With r2SCAN meta-GGA, we obtain for SrPd2Al5 (Immm) a bulk modulus of 84 GPa.

With r2SCAN meta-GGA, we obtain for Sc3Pt2Zn9 (Immm) a shortest Zn–Zn distance of 2.40 Å, a shortest Pt–Zn distance of 2.59 Å and a shortest Sc–Zn distance of 2.89 Å.

Calculations on Sc2HfZrP4 (P2/m) with r2SCAN meta-GGA yield an elastic constant C44 of 101 GPa, an elastic constant C55 of 101 GPa, an elastic constant C66 of 82.1 GPa, an elastic constant C15 of -29.9 GPa, an elastic constant C25 of 30.0 GPa and an elastic constant C35 of 0.0 GPa.

With r2SCAN meta-GGA, we obtain for Au3InSb2 (I4/mmm) a mean Au Bader volume of 24.8 Å^3, a mean In Bader volume of 19.2 Å^3 and a mean Sb Bader volume of 22.8 Å^3.

Calculations on FrAuBr2Cl (I4/mmm) with r2SCAN+rVV10 yield a mean Fr Bader volume of 42.7 Å^3, a mean Au Bader volume of 21.2 Å^3, a mean Br Bader volume of 33.9 Å^3 and a mean Cl Bader volume of 30.9 Å^3.

Calculations on SrLaAu2 (P4/mmm) with r2SCAN meta-GGA yield an interband imaginary permittivity ε″ at 3 eV of 3.5 and an interband imaginary permittivity ε″ at 5 eV of 6.8.

With r2SCAN shifted to the HSE06 gap, we obtain for Ag3VCl2F6 (C2/m) a calculated E_onset − E_g of 0.07 eV, a photon energy at which the direct absorption coefficient reaches 10 μm⁻¹ of 1.53 eV, an α_dir(589 nm) of 19 per μm and a η_max of an ideal 0.5 μm thick solar cell (direct transitions only) of 29.7 %.

Calculations on CuInHfTe2S (Cmcm) with r2SCAN shifted to the HSE06 gap yield a calculated E_onset − E_g of 0.21 eV, a photon energy at which the direct absorption coefficient reaches 10 μm⁻¹ of 0.96 eV, an α_dir(589 nm) of 26 per μm and a η_max of an ideal 0.5 μm thick solar cell (direct transitions only) of 18.0 %.

Calculations on Sr4PtZn3 (Pmm2) with r2SCAN meta-GGA yield a shortest Pt–Zn distance of 2.58 Å, a shortest Zn–Zn distance of 2.62 Å, a shortest Sr–Pt distance of 3.16 Å and a shortest Sr–Zn distance of 3.19 Å.

Calculations on CaAuZn2Ge (I4mm) with r2SCAN meta-GGA yield an elastic constant C11 of 134 GPa, an elastic constant C12 of 27.0 GPa, an elastic constant C13 of 64.1 GPa, an elastic constant C33 of 140 GPa, an elastic constant C44 of 28.6 GPa and an elastic constant C66 of 23.2 GPa.

With r2SCAN meta-GGA, we obtain for Ni4CuN (C2/c) a density of states at the Fermi level of 0.56 per eV per atom.

With r2SCAN meta-GGA, we obtain for LaTa2Ru2 (I4/mmm) a La 5d orbital occupancy per atom of 2.1, a barycentre of the filled part of the La 5d band referenced to the Fermi energy of -2.12 eV, a La 4f orbital occupancy per atom of 0.2, a barycentre of the filled part of the La 4f band referenced to the Fermi energy of -1.75 eV, a Ta 5d orbital occupancy per atom of 3.8 and a barycentre of the filled part of the Ta 5d band referenced to the Fermi energy of -2.46 eV.

Calculations on BaPdAuSb2 (P21/m) with r2SCAN+rVV10 yield a formation energy from the elements of -0.8 eV atom⁻¹.

With r2SCAN meta-GGA, we obtain for Fe3Rh4 (I4/mmm) a CIE L* of 82, a redness (a*) of 2, a CIELAB b* (+ yellow, − blue) of 2 and a chroma in the CIE L*a*b* colour space of 3.

With r2SCAN+rVV10, we obtain for Bi2Se2S (Immm) a shortest Bi–S distance of 2.82 Å and a shortest Bi–Se distance of 2.91 Å.

With r2SCAN+U, we obtain for Ba4UTi3O12 (I4/mmm) an average Bader charge of Ba of 1.58 e, an average Bader charge of U of 2.74 e, an average Bader charge of Ti of 2.27 e and an average Bader charge of O of -1.32 e.

With r2SCAN meta-GGA, we obtain for TiRuRhZn (P4mm) an unscreened plasma frequency of 4.61 eV, a r.m.s. Fermi speed of 4.86 ×10⁵ m/s, a resistivity–mean free path product (ρλ) of 12.2 ×10⁻¹⁶ Ω m², a lowest Drude plasma frequency of 4.43 eV, a Drude plasma energy (maximum over directions) of 4.70 eV and a ρλ product along the best axis of 11.8 ×10⁻¹⁶ Ω m².

With r2SCAN+rVV10, we obtain for Fe(SCN)2 (C2/m) a S 3p orbital occupancy per atom of 4.3 and an occupied S 3p band center relative to the valence band maximum of -4.14 eV.

Calculations on Hf6BBi2 (P-62m) with r2SCAN meta-GGA yield a spectral position of the reflectivity minimum of 420 nm and a dip reflectance of 39 %.

Calculations on HfZrRh4Zn2 (P4/mmm) with r2SCAN meta-GGA yield a worst-axis ρ_0λ of 35.7 ×10⁻¹⁶ Ω m².

Calculations on Ti5NbBi2 (P-4m2) with r2SCAN meta-GGA yield a total DOS at the Fermi energy calculated with SOC of 0.56 per eV per atom.

With r2SCAN+rVV10 shifted to the HSE06 gap, we obtain for Fr2KAs (P63/mmc) a calculated E_onset − E_g of 0.36 eV, a photon energy at which the direct absorption coefficient reaches 10 μm⁻¹ of 1.59 eV, an α_dir(589 nm) of 24 per μm and a η_max of an ideal 0.5 μm thick solar cell (direct transitions only) of 4.6 %.

Calculations on RuPd4Al5 (P4/mmm) with r2SCAN meta-GGA yield a formation energy from the elements of -0.9 eV atom⁻¹.

Calculations on La2Pt4Zn3In (P-4m2) with r2SCAN meta-GGA yield an optical dielectric constant (real part, 633 nm) of -6.0 and an ε″(633 nm) of 13.